Computed values

VS in Pnma, (110) surface, 6.9 Å film by vdW-DF-cx (remark: doubtful: it includes the strain energy of another functional's geometry) => surface energy 1.72 J/m²
Ca5Mg4Y in P4/mmm, (101) surface, 3.8 Å film by HSE12s (remark: doubtful: it includes the strain energy of another functional's geometry) => surface energy 0.65 J/m²
W₄Mo in I4/m, (100) face, 10.6 Å film by HISS (remark: doubtful: it includes the strain energy of another functional's geometry) => surface energy 4.48 J/m²
Sr₂CuGaO₃S in P4/nmm, (100) face, 3.8 Å film by PBEsol => surface energy 0.86 J/m²
Ga₂GeSe in I-42d, (110) face, 4.0 Å film by vdW-DF-cx (remark: doubtful: it includes the strain energy of another functional's geometry) => surface energy 0.58 J/m²
TaW₄Ir₅ in P4/mmm, (110) face, 7.8 Å film by HSE06 (remark: doubtful: it includes the strain energy of another functional's geometry) => surface energy 3.80 J/m²
InAlSbAs in P3m1, (11-20) face, 8.6 Å film by HISS (remark: doubtful: it includes the strain energy of another functional's geometry) => surface energy 0.56 J/m²
Cu2SiS3 in Fdd2, (010) surface, 11.0 Å film by HSE06 => surface energy 0.42 J/m²
LaCu2Zn4 in I4/mmm, (101) surface, 12.1 Å film by MS-B86bl (remark: doubtful: it includes the strain energy of another functional's geometry) => surface energy 1.34 J/m²
L10 NiFe in P4/mmm, (110) face, 8.7 Å film by CHGNet 0.3.0 (machine-learned potential) => surface energy 1.36 J/m²
Mg₂CdZnSe₄ in Cm, (010) face, 6.3 Å film by MACE-MPA-0 (machine-learned potential) => surface energy 0.35 J/m²
Ru₂BiO₆ in P-31m, (11-20) face, 5.2 Å film by MACE-MPA-0 (machine-learned potential) => surface energy 0.70 J/m²